Computed values

silicon phosphide (SiP) (space group P-3m1, trigonal), -1% biaxial strain in the (0001) plane / PET-OMat-S+D3(BJ) (machine-learned potential) / E<sub>strain</sub> 2.222 meV atom⁻¹ / mean in-plane stress σ<sub>∥</sub> (positive = tensile) -1.930 GPa
stannite-type Cu<sub>2</sub>HgSnSe<sub>4</sub>, +1.5% uniaxial strain along [110], other dimensions held / SevenNet-l3i5+D3(BJ) (machine-learned potential) / E<sub>strain</sub> 1.522 meV atom⁻¹ / axial stress under uniaxial loading (tensile positive) 1.317 GPa
zinc-blende ZnSe (space group F-43m), +3% uniaxial strain along [111], other dimensions held / DFT-r2SCAN / E<sub>strain</sub> 7.194 meV atom⁻¹ / axial stress under uniaxial loading (tensile positive) 3.487 GPa
Ti<sub>3</sub>Mo<sub>2</sub>Si<sub>2</sub>C<sub>7</sub> (space group R3m, rhombohedral), -2.25% biaxial strain in the (0001) plane / DFT-PBEsol / E<sub>strain</sub> 12.35 meV atom⁻¹ / mean in-plane stress σ<sub>∥</sub> (positive = tensile) -7.662 GPa
In<sub>2</sub>Bi<sub>2</sub>Se<sub>5</sub> (space group P-3m1, trigonal), -1.5% biaxial strain in the (0001) plane / BEEF-vdW / E<sub>strain</sub> 2.522 meV atom⁻¹ / mean in-plane stress σ<sub>∥</sub> (positive = tensile) -0.893 GPa
CdHgSTe (space group R3m, rhombohedral), -1.2% biaxial strain in the (10-10) plane / MACE-MPA-0 (machine-learned potential) / E<sub>strain</sub> 1.746 meV atom⁻¹ / mean in-plane stress σ<sub>∥</sub> (positive = tensile) -0.734 GPa
SrBi<sub>2</sub>O<sub>4</sub> (space group R-3m, rhombohedral), +3% uniaxial strain along [11-20] / PBEsol+D3(BJ) / E<sub>strain</sub> 1.906 meV atom⁻¹ / axial stress under uniaxial loading (tensile positive) 1.077 GPa
2H-tin disulfide (space group P-3m1, trigonal), -3% uniaxial strain along [1-100], other dimensions held / PET-OMAD-S+D3(BJ) (machine-learned potential) / E<sub>strain</sub> 7.980 meV atom⁻¹ / axial stress under uniaxial loading (tensile positive) -4.205 GPa
Hg<sub>2</sub>GeSiAs<sub>4</sub> (space group I-4, tetragonal), -2% uniaxial strain along [001] / B1WC / E<sub>strain</sub> 1.717 meV atom⁻¹ / axial stress under uniaxial loading (tensile positive) -1.063 GPa
RbCl2F (space group P4/mmm), +1% uniaxial strain along [100] / DFT (LDA) / E<sub>strain</sub> 0.078 meV atom⁻¹ / axial stress under uniaxial loading (tensile positive) 0.260 GPa
wurtzite zinc telluride, +1.2% shear strain between [11-20] and [0001] / WC / E<sub>strain</sub> 0.244 meV atom⁻¹ / shear stress component 0.235 GPa
GeAsSe (space group Pnna, orthorhombic), +2.25% uniaxial strain along [010], other dimensions held / rVV10 / E<sub>strain</sub> 2.597 meV atom⁻¹ / axial stress under uniaxial loading (tensile positive) 1.372 GPa
K<sub>2</sub>TlTaSe<sub>4</sub> (space group I-42m, tetragonal), -3.6% biaxial strain in the (001) plane / PET-OMat-S (machine-learned potential) / E<sub>strain</sub> 10.31 meV atom⁻¹ / mean in-plane stress σ<sub>∥</sub> (positive = tensile) -1.460 GPa
LaPtSn (space group P-6m2, hexagonal), -2.4% biaxial strain in the (11-20) plane / PET-MAD-S 1.6 (machine-learned potential) / E<sub>strain</sub> 5.740 meV atom⁻¹ / mean in-plane stress σ<sub>∥</sub> (positive = tensile) -1.749 GPa
Ge<sub>4</sub>SnSSe<sub>4</sub> (space group R3m, rhombohedral), +2.25% uniaxial strain along [1-100] / DFT-r2SCAN / E<sub>strain</sub> 1.896 meV atom⁻¹ / axial stress under uniaxial loading (tensile positive) 1.070 GPa
Be<sub>5</sub>STe<sub>4</sub> (space group R3m, rhombohedral), -1% biaxial strain in the (10-10) plane / DFT-r2SCAN / E<sub>strain</sub> 1.889 meV atom⁻¹ / mean in-plane stress σ<sub>∥</sub> (positive = tensile) -1.468 GPa
ZrPtSn (space group F-43m), -3% uniaxial strain along [001] / DFT-PBEsol / E<sub>strain</sub> 10.29 meV atom⁻¹ / axial stress under uniaxial loading (tensile positive) -5.132 GPa
CeFeGe<sub>3</sub> (space group I4mm, tetragonal), -2% uniaxial strain along [001] / CHGNet 0.3.0 (machine-learned potential) / E<sub>strain</sub> 1.060 meV atom⁻¹ / axial stress under uniaxial loading (tensile positive) -0.800 GPa
Sr2PtH4 (space group I4/mmm), +1% biaxial strain in the (001) plane / LDA+SOC / E<sub>strain</sub> 0.892 meV atom⁻¹ / mean in-plane stress σ<sub>∥</sub> (positive = tensile) 1.047 GPa
Pb<sub>4</sub>Cd<sub>2</sub>S<sub>3</sub>Se<sub>3</sub> (space group C2/m, monoclinic), +2.25% uniaxial strain along [010], other dimensions held / DFT-r2SCAN / E<sub>strain</sub> 3.884 meV atom⁻¹ / axial stress under uniaxial loading (tensile positive) 2.080 GPa
InAlP2 (space group P-4m2), +3% biaxial strain in the (001) plane / AM05 / E<sub>strain</sub> 12.75 meV atom⁻¹ / mean in-plane stress σ<sub>∥</sub> (positive = tensile) 2.937 GPa
MgCd3SeTe3 (space group P3m1), +1.5% uniaxial strain along [11-20], other dimensions held / rMS-RPBEl / E<sub>strain</sub> 0.884 meV atom⁻¹ / axial stress under uniaxial loading (tensile positive) 0.801 GPa
2H-silicon, -0.75% biaxial strain in the (0001) plane / rMS-RPBEl / E<sub>strain</sub> 1.711 meV atom⁻¹ / mean in-plane stress σ<sub>∥</sub> (positive = tensile) -1.805 GPa
baddeleyite-type TiO2 (space group P21/c), +4.5% shear strain between [100] and [010] / DFT-r2SCAN / E<sub>strain</sub> 7.581 meV atom⁻¹ / shear stress component 5.532 GPa